| Crystal | Theory | Ideal work of separation [J/m2] | Shortest interfacial contact distance [Å] | Potential step due to the interface dipole [eV] |
|---|---|---|---|---|
| Ibam Ba2ZnSb2(010) on P43212 ZnP2(001) | r²SCAN+rVV10 | 0.93 | 2.75 | -1.78 |